Calculated properties

According to r²SCAN on HSE06 geometries, a W-for-Hf substitution adjacent to a Si-for-Hf substitution in monoclinic hafnium oxide in No. 14 (charge -2, spin 1, about C1 symmetry, nucleus: O with 1 Si at 1.70 Å and 2 Hf at 2.13 to 2.15 Å, 4.6 Å from the atom with the most spin) (remark: may be spin-contaminated) has a CQ(¹⁷O) of 2.48 MHz and a N↑ − N↓ in the atom's Voronoi cell of -0.045 electrons.
At the ωB97M-V/SMD//B3LYP-D4 with 12 explicit outer waters level, the aqueous equilibrium [Hg(H2O)6]²⁺ + Br⁻ ⇌ [HgBr(H2O)5]⁺ + H2O (remark: this method missed its lab check; the method's mean absolute error on like measurements is 2.5 log units) shows a decadic logarithm of the complexation constant at 25 °C of 8.0 and a standard molar Gibbs energy of reaction at 25 °C of -45.8 kJ/mol.
At the PBEsol on HSE06 geometries level, a P-for-Si substitution adjacent to a Mg-for-Si substitution in 4H-silicon carbide in No. 186 (4H polytype, charge 0, spin 1/2, on the quasi-cubic site of Si and the quasi-cubic site of Si, about C1 symmetry, nucleus: C with 4 Si at 1.88 to 1.90 Å, 2.87 Å from the atom with the most spin) shows an isotropic HFCC for ¹³C of 10.7 MHz, a dipolar part of the ¹³C hyperfine interaction, (A∥ − A_iso)/2 of 5.93 MHz and a N↑ − N↓ in the atom's Voronoi cell of 0.055 electrons.
At the harmonic transition-state theory on RPBE//rev-vdW-DF2 level, Si3H8(a) → SiH3SiHSiH3(a) + H(a) on Si-terminated Mo3Si(110) predosed to a coverage of 7.4 Br atoms/nm² (supercell area of 1.35 nm²) (remark: the layer rearranges into a higher form than its reference, and a lower one may exist; the saddle has no imaginary mode on a rigid slab) shows a 300 °C reverse rate constant per site at unit coverages, log10(k/s⁻¹) of 9.0.
According to DFT-HSE06, an N vacancy near the interface of Si3N4 on the polar faces of Al0.25Ga0.75N (3.9 Å into the Al0.25Ga0.75N from interface 1, the metal face, (0001), of Al0.25Ga0.75N against Si3N4) (remark: one site in one model; this method missed its lab check) has a thermodynamic charge transition level ε(+3/+1) referenced to the Al0.25Ga0.75N valence band maximum of 0.64 eV, a thermodynamic charge transition level ε(+1/0) referenced to the Al0.25Ga0.75N valence band maximum of 3.02 eV and a thermodynamic charge transition level ε(0/-1) referenced to the Al0.25Ga0.75N valence band maximum of 3.28 eV.
At the HISS + one-dimensional multiphonon theory with HSE06 coupling level, Zn on Ga's site next to a vacancy of N in wurtzite GaN in P63mc (net spin 1 μB at charge +1 and 0 μB at charge 0) (remark: one charge is never the lowest (negative U); other routes probably dominate; such values missed their lab check badly, and real capture can be far faster) shows an electron capture cross-section σn at room temperature via direct multiphonon emission, defect charge q = +1 before capture of 9.1e-21 cm².
According to harmonic transition-state theory on rev-vdW-DF2, the reaction Ni(tmeda)Cl2* + Si* → Ni(tmeda)Cl* + SiCl* on Ni/Si-terminated NiSi(010) (axes b < a < c) (tmeda: tetramethylethylenediamine) (remark: this method missed its lab check on barriers; only an estimate, as no saddle converged; further bonds break past the saddle) has a 300 °C reverse rate constant per site at unit coverages, log10(k/s⁻¹) of 4.8.
At the DFT-HSE06 level, a N-for-O substitution adjacent to a N-for-O substitution in α-quartz germanium dioxide (charge -1, spin 1/2, about C1 symmetry, nucleus: Ge with 3 O at 1.74 to 1.76 Å and 1 N at 1.81 Å, 1.81 Å from the atom with the most spin) (remark: this charge is never the stable one; the isotropic part lacks core polarization) shows a ⁷³Ge hyperfine principal value A1 (ordered by increasing magnitude) of 20.5 MHz, an intermediate-magnitude principal value of the ⁷³Ge hyperfine tensor of 21.8 MHz and a ⁷³Ge A-tensor eigenvalue of largest magnitude of 22.5 MHz.
At the DFT-r2SCAN level, an O atom (of a hydroxyl; neighbours Ga at 1.89 Å (which has 4 O), Zn at 2.01 Å (4 O), Zn at 2.25 Å (4 O); H at 1.011 Å; 1.01 Å from the defect) at interstitial H (charge +1; as a hydroxyl; nearest metals Ga at 2.3 Å, Zn at 2.4 Å, Zn at 2.5 Å, Ga at 2.7 Å and Ga at 2.8 Å) in a-GaZnO (Ga:Zn = 1:1) (remark: such values missed their lab check; a learned potential made the glass; the sign means little, as η is near 1) shows a ¹⁷O quadrupole coupling constant (C_Q) of 4.32 MHz and a quadrupolar asymmetry of 0.76.
At the r²SCAN+rVV10 level, the band of the Si-O stretch of OH bonded to Si (the lower in wavenumber of 2 such; one mode per cell) at the reacting site after the step Zn-O-H* + HfCl4 → Zn-O-HfCl3* + HCl (earlier: ZnMe2 binds at O-H and loses Me as CH4, then H2O replaces the grafted group's Me with OH, releasing CH4) on α-cristobalite SiO2(101) with 4.9 single silanols per nm² (1.6 nm² cell) (remark: not checked against measurements; the product may have lower forms) shows a surface-normal component of the infrared intensity per cell of 49 km/mol.
At the rev-vdW-DF2 on r²SCAN+rVV10 geometries level, the reaction Si-Si + H2S → Si-SH + H-Si of one molecule with one Si-Si bond in hydrogenated amorphous silicon, with 10% H (modelled as H12Si108) (at one 2.41 Å bond picked as typical, with the attacked Si bonded to 4 Si, and the leaving Si to 4 Si at angles of 90°, 107° and 118° to the bond) (remark: not checked against measurements; a learned potential made the glass; some cells of the glass have a lower form) shows a ΔE(free molecule + empty glass → pre-reaction complex) of 0.20 eV.
At the ωB97M-V/SMD//B3LYP-D4 level, neutral In–As bond hydrolysis in In(OH)2(H2O)–AsH2 (InAs cluster model) in water (microsolvated with 1 extra H2O, in neat H2O, hydrolysis mechanism) (remark: this method missed its lab check; includes the metal's uptake of water; the metal may hold too few waters) shows a Gibbs energy change ΔG for forming the prereaction complex from the separated reactants at 25 °C of 0.7 kJ/mol, a relative Gibbs energy of transition state 1 with respect to the separated reactants, 3 H transfers, at 25 °C of 104.8 kJ/mol, a Gibbs free energy of the intermediate (bond intact, no new ligand other than water on the metal) relative to the separated reactants at 25 °C of 50.9 kJ/mol and a Gibbs free energy of TS2 (In–As bond cleavage) relative to the separated reactants at 25 °C of 57.7 kJ/mol.
At the r²SCAN+rVV10 level, the reaction AsH2* → AsH* + H* (decomposition of an adsorbed fragment; the group's H moves to a surface P atom that is three or more bonds from its site, and its As atom bonds to a surface P atom that is three or more bonds from its site) at two bonded surface atoms (Ga-AsH2 and P-H) on (110)-oriented GaP surface, otherwise free of adsorbates (cell area 1.25 nm²) (remark: this method missed its lab check on barriers; the saddle may be that of another motion) shows an activation energy of 1.49 eV and a reverse barrier of 0.03 eV.
According to HISS, Al on Ti's site in rutile TiO2 in P42/mnm (net spin 1 μB at charge 0 and 0 μB at charge -1) (remark: depends on the cell's size; such barriers missed their lab check, and real ones can be far lower) has a classical electron trapping barrier from configuration-coordinate potential energy curves, defect charge 0 before capture of 0.60 eV.
According to r²SCAN on r²SCAN+rVV10 geometries, one Ar atom in amorphous MgSiO3 (at one cell's bottleneck, in a ring of 5 Mg, 2 Si and 7 O atoms, centred 1.27 Å from the nearest atom of the undisturbed glass, closest contact Ar to O 2.48 Å) (remark: not checked against measurements; a learned potential made the glass; bonds of the glass change) has an ETS − E_gas for permeation (TS: highest point of the easiest path through the glass, gas: free-gas reference state) of 3.00 eV and an activation energy for diffusion, from the most stable site to the top of the easiest path through the glass of 2.80 eV.
At the DFT-r2SCAN level, an In atom (with a share of the trapped electrons; neighbours O at 2.06, 2.14 and 2.15 Å; nearest metal In at 2.80 Å; 5.17 Å from the defect) at interstitial H (charge -1; as a hydroxyl; nearest metals Zn at 2.3 Å, In at 2.4 Å, In at 2.5 Å, In at 3.0 Å and In at 3.2 Å) in amorphous indium gallium zinc oxide with an atomic ratio of In:Ga:Zn = 3:1:1 (remark: such values missed their lab check, which had only other elements; a learned potential made the glass; it may ionize in a larger cell; metals trap two of the electrons, and in HSE06 such forms are almost never as stable as charge +1; the sign means little, as η is near 1) shows an indium-115 quadrupolar coupling C_Q of -285 MHz and a quadrupolar asymmetry of 0.99.